First-principles data

Experiment gives Al2O3 (corundum, R-3c) a band gap of 9.1 eV (300 K, normal-incidence specular reflectance). At the GGA-PBEsol level, aluminum(III) oxide (P3₁21, #152) shows a calculated bandgap energy of 3.6 eV.

In experiments on unstrained Rh2O3 (I, R-3c), the band gap is 1.4 eV. According to HSE06@PBE, α-dirhodium trioxide (-0.8% biaxial strain in the (0001) plane) has a calculated bandgap energy of 2.0 eV.